Simulation summary

crystal & space group & functional & result \\
\hline
Zn6Ga8Sn & R-3 & r²SCAN & plasma frequency 6.84 eV; rms Fermi velocity 10.0 ×10⁵ m/s; resistivity times mean free path 11.3 ×10⁻¹⁶ Ω m²; lowest plasma frequency 5.26 eV; highest plasma frequency 7.51 eV; resistivity times mean free path along best axis 9.71 ×10⁻¹⁶ Ω m² \\
ScTiCoRu & F4̄3m & r²SCAN & plasma frequency 3.74 eV; rms Fermi velocity 4.85 ×10⁵ m/s; resistivity times mean free path 18.2 ×10⁻¹⁶ Ω m² \\